Simulation summary

clean, distorted cubic TaN(100) surface, intact adsorbed WCl5, adsorbed at an areal density of 0.65/nm² / r2SCAN on r2SCAN+rVV10 geometries (remark: the thin slab distorts; the surface is metastable, as it has a lower form) / work function of the adsorbate-covered surface 4.68 eV